First-principles data

triclinic KAuSe2O8 in P-1, triclinic, on the lattice of RbAuSe2O8; r2SCAN meta-GGA (remark: without LO-TO splitting); maximum zone-center phonon frequency (no LO-TO splitting) 966 cm^-1
tetragonal W2Al in I4/mmm, tetragonal; DFT-LDA (remark: doubtful: the average over energy may be far from the value at the Fermi level itself, and can even change the other way); DOS within ~0.4 eV of E_F 0.638 states/eV per atom
rhombohedral CaY2SnO6 in R3, rhombohedral; r2SCAN meta-GGA; electron effective mass 0.49 m_e
tetragonal NbPd6Sb in P4/mmm, tetragonal; PET-OMAD-S (machine-learned potential) (remark: without LO-TO splitting); maximum zone-center phonon frequency (no LO-TO splitting) 193 cm^-1
InGaMo2O8 in P-3m1; r2SCAN meta-GGA; calculated minimum direct energy gap 3.432 eV
tetragonal Fe2Co3Ni in P4mm, tetragonal; DFT (PBEsol); volume 10.6 Å^3/atom
IrSnTe in P21/c, -4.5% biaxial strain in the (001) plane; DFT (PBEsol) (remark: without LO-TO splitting); maximum zone-center phonon frequency (no LO-TO splitting) 249 cm^-1
rhombohedral In2B2P3Sb in R3m, rhombohedral; r2SCAN meta-GGA; formation enthalpy 0.05 eV per atom
K2TiCl2I4 in C2/m; r2SCAN meta-GGA; formation enthalpy -1.62 eV per atom
B2AsBi in P-4m2, on the lattice of B2AsSb; HSE06 hybrid DFT; calculated minimum direct energy gap 1.310 eV
Al5Ga in Cmmm; MACE-MPA-0 (machine-learned potential); formation enthalpy 0.01 eV per atom
rhombohedral SrCaMg3Ga in R3m, rhombohedral; SCAN; DOS within ~0.4 eV of E_F 0.618 states/eV per atom
rhombohedral Ba4As2HBr in R-3m, rhombohedral, +3% biaxial strain in the (0001) plane; SevenNet-0 (machine-learned potential) (remark: without LO-TO splitting); maximum zone-center phonon frequency (no LO-TO splitting) 578 cm^-1
tetragonal RuSn2 in I4/mcm, tetragonal, +2% biaxial strain in the (110) plane, other dimensions held; HSE06 hybrid DFT; calculated energy band gap 0.00 eV
MnIn in P4/mmm; MACE-MPA-0 (machine-learned potential); lowest zone-centre optic mode frequency (negative when imaginary) 129.8 cm^-1
tetragonal Ag2MgSiO4 in I-42m, tetragonal; DFT (PBEsol); formation enthalpy -1.73 eV per atom
hexagonal dihafnium selenide (Hf2Se) in P63/mmc, hexagonal; DFT (PBEsol); phonon resistivity ρ_ph perpendicular to c at room temperature 43.11 μΩ·cm; phonon-induced electrical resistivity in the c direction at room temperature 130.5 μΩ·cm; electron-phonon coupling strength λ 0.264; mean free path l_e of conduction electrons at room temperature 5.246 nm
GaIn4As3Bi2 in R3m; TPSS (remark: doubtful: it includes the strain energy of another functional's geometry); formation enthalpy -0.07 eV per atom
orthorhombic Cs2Li4BiSb in Pmm2, orthorhombic; DFT-LDA (remark: doubtful: it includes the strain energy of another functional's geometry); ΔE_mix vs. Pmmn CsLi2Sb and Pmmn CsLi2Bi 0.787 meV/atom
monoclinic K2CdThTe2S2 in P2/m, monoclinic; r2SCAN meta-GGA; formation enthalpy -1.44 eV per atom
cubic Mg3ZnTe4 in P-43m, cubic; r2SCAN meta-GGA (remark: without LO-TO splitting); maximum zone-center phonon frequency (no LO-TO splitting) 275 cm^-1
trigonal Cd2Zn2SSe3 in P3m1, trigonal; HSE06 hybrid DFT; volume 25.2 Å^3/atom
orthorhombic Si4GeSn3 in Cmm2, orthorhombic; r2SCAN meta-GGA; calculated energy band gap 0.00 eV
ZrTiTa4Mo6 in C2/m, at 7.5 GPa; r²SCAN+SOC; calculated energy band gap 0.00 eV
tetragonal CoAuSn4 in P4/mmm, tetragonal; HSE03; lowest zone-centre optic mode frequency (negative when imaginary) 61.22 cm^-1
tetragonal LaY2Sn in P4mm, tetragonal; r2SCAN meta-GGA; DOS within ~0.2 eV of E_F 0.862 states/eV per atom; Fermi velocity averaged over the Fermi surface 3.076 10⁵ m/s; Hill shear modulus 26.34 GPa; polycrystalline Young's modulus (Hill) 67.03 GPa; isotropically averaged Drude plasma energy 3.002 eV; orientation-averaged ρλ product 21.11 10⁻¹⁶ Ω m²
monoclinic In2BiSbS4 in P2/m, monoclinic; DFT-LDA; Hill shear modulus 25.61 GPa; polycrystalline Young's modulus (Hill) 65.86 GPa; Voigt-Reuss-Hill Poisson ratio ν_VRH 0.286; polycrystalline longitudinal elastic wave velocity v_l 3.746 km s⁻¹; polycrystalline shear wave velocity 2.051 km s⁻¹; θ_D^el 237.8 K
ScIn2N3 in P-3m1; r2SCAN meta-GGA; volume 12.3 Å^3/atom
monoclinic MgBeZn4Se2Te4 in Cm, monoclinic; PET-OMAD-S+D3(BJ) (machine-learned potential); Hill shear modulus 23.35 GPa; polycrystalline Young's modulus (Hill) 61.40 GPa; highest Γ-point phonon frequency of the simulation cell 466.3 cm^-1; ΔE_mix vs. Imm2 BeZn2SeTe2 and Imm2 MgZn2SeTe2 1.311 meV/atom; Voigt-Reuss-Hill Poisson ratio ν_VRH 0.315; polycrystalline longitudinal elastic wave velocity v_l 3.998 km s⁻¹
rhombohedral Zr3TiS8 in R-3m, rhombohedral; r2SCAN meta-GGA; calculated energy band gap 0.39 eV
monoclinic NbWS4 in P2/m, monoclinic; r²SCAN+D3(BJ); DOS within ~0.4 eV of E_F 0.455 states/eV per atom; highest Γ-point phonon frequency of the simulation cell 407.6 cm^-1
hexagonal Ti4C2SnP in P-6m2, hexagonal; r2SCAN meta-GGA; formation enthalpy -1.01 eV per atom